[r2SCAN] Li-Y-Mg compound LiY6Mg22 (space group Fm-3m), H(i) defect: binding energy of one added H atom = 0.84 eV, volume that one added H atom takes up = 0.6 Å³, change of the cell's net moment with one H atom added = 0.00 μB
[PBEsol] ZrTi4N5 (space group I4/m), interstitial H: binding energy of one added H atom = -1.98 eV, volume that one added H atom takes up = 2.7 Å³, change of the cell's net moment with one H atom added = 0.00 μB
[r2SCAN] HfTi2C2 (hafnium titanium carbide) (space group P-3m1), H(i) defect: binding energy of one added H atom = 0.81 eV, volume that one added H atom takes up = 0.4 Å³, change of the cell's net moment with one H atom added = 3.17 μB
[r2SCAN] ZrTaC2 (zirconium tantalum carbide) (space group I4_1/amd), H(i) defect (remark: in a cell of 16 atoms): binding energy of one added H atom = -1.49 eV, volume that one added H atom takes up = 3.2 Å³